DFT results

At the DFT (r2SCAN) level, trigonal Th$_{2}$N$_{2}$S (P$\bar{3}$m1) shows a formation energy of -2.3 eV/atom.